Simulation summary

## Nb8 V1 [I4/mmm], neutral Nb vacancy (8-fold site), 27-atom supercell, V-rich conditions
OFR2 results
remark: doubtful: it includes the strain energy of another functional's geometry
formation enthalpy: 2.84 eV

## Sr2AuZn3 [Fmmm], neutral Sr vacancy (next to 4 Au and 8 Zn), 36-atom cell, from the pure elements
HSE06 results
remark: doubtful: it includes the strain energy of another functional's geometry
formation enthalpy: 2.62 eV